First-principles data

Q: What does r²SCAN+U give for PuIn₂LiI₆ [R3, No. 146]?
A: The volume is 42.0 Å³/atom.